Computed values

Within DFT-r2SCAN, an iridium substitutional on hafnium in monoclinic hafnium(IV) oxide (net spin 1 μB at charge 0 and 0 μB at charge -1) (remark: the host also self-traps holes; such energies were too low in their lab check) is found to have a classical (Franck-Condon) emission energy for radiative hole capture at charge -1 of 1.21 eV and a vertical photoionization energy for hole emission from charge state 0 of 2.85 eV.
gaseous GeF(NH2)2 (name: diamidofluorogermanium) was studied in ωB97M-V//ωB97X-D3(BJ), where its Ge 4p weight in the hole orbital created by vertical ionization equals 31 %, its N 2p weight in the hole orbital created by vertical ionization equals 29 %, its Ge 4s weight in the hole orbital created by vertical ionization equals 24 %, its F 2p weight in the hole orbital created by vertical ionization equals 7 %, its fraction of the orbital vacated by vertical ionization not spanned by the occupied free-atom shells equals 4 % and its √⟨r²⟩ of the orbital emptied upon vertical ionization equals 1.7 Å.